## van der Waals bilayer of WSSe in AbA BcB registry with the Se sides of its two Se-W-S layers facing each other, under a vertical pressure of 2 GPa, sites lettered from the bottom, anions in capitals
rev-vdW-DF2 with spin-orbit coupling results
remark: not checked against measurements
energy difference between the two topmost valence bands at K: 84 meV
V_top − V_bottom (mean electrostatic potential at each layer's atoms): -57.7 mV